Calculated properties

We ran r²SCAN on an O atom (bonded to 3 In and 1 Ga; 3.88 Å from the defect) at interstitial H (charge -1; as a hydroxyl; nearest metals Ga at 2.7 Å, Ga at 2.7 Å, In at 2.8 Å, In at 2.8 Å and Ga at 3.2 Å) in a-In-Ga-O (cation ratio In:Ga = 3:1) (remark: such values missed their lab check; a learned potential made the glass; metals trap two of the electrons, and in HSE06 such forms are almost never as stable as charge +1; includes a lasting rearrangement of the glass) and found that its ¹⁷O C_Q is 2.47 MHz and its EFG tensor asymmetry is 0.45.
When an O atom (bonded to 1 In and 2 Ga; 2.60 Å from the defect) at an O vacancy holding one H (charge -1; as H on metal; the missing O was bonded to 1 In and 2 Ga; nearest metals Ga at 1.7 Å, In at 1.8 Å, Ga at 2.2 Å, Ga at 3.2 Å and Ga at 3.3 Å) in a-In-Ga-O (cation ratio In:Ga = 1:5) is calculated with HSE06 on r2SCAN geometries (remark: such values missed their lab check; a learned potential made the glass; metals trap two of the electrons, and in HSE06 such forms are almost never as stable as charge +1), the ¹⁷O C_Q is 6.31 MHz.
When an O atom (bonded to 2 In and 2 Zn; 2.98 Å from the defect) at interstitial H (charge -1; as H on metal; nearest metals In at 1.8 Å, In at 2.3 Å, In at 2.5 Å, In at 3.1 Å and In at 3.1 Å) in a-In-Zn-O (cation ratio In:Zn = 5:1) is calculated with LAK on r2SCAN geometries (remark: such values missed their lab check; a learned potential made the glass; usually not the lowest form at this charge; includes a lasting rearrangement of the glass; the sign means little, as η is near 1), the ¹⁷O C_Q is -2.37 MHz.
When an O atom (bonded to 3 In and 1 Zn; 3.07 Å from the defect) at an O vacancy holding one H (charge +1; as H on metal; the missing O was bonded to 1 In, 1 Ga and 1 Zn; nearest metals Ga at 1.8 Å, Zn at 2.0 Å, In at 2.2 Å, In at 3.3 Å and In at 3.7 Å) in amorphous multicomponent oxide with In, Ga and Zn cations in a mole ratio of 10:1:1 is calculated with LAK on r2SCAN geometries (remark: such values missed their lab check; a learned potential made the glass; the structure isn't a minimum in HSE06; the sign means little, as η is near 1), the ¹⁷O C_Q is -1.43 MHz.